Calculated properties

* Tl<sub>5</sub>CoF<sub>8</sub> [R-3m, No. 166]: PBE+U maximum site-projected spin moment 3.220 μB
* W<sub>2</sub>Fe<sub>4</sub>O<sub>9</sub> [P-3c1, No. 165]: r2SCAN maximum site-projected spin moment 3.940 μB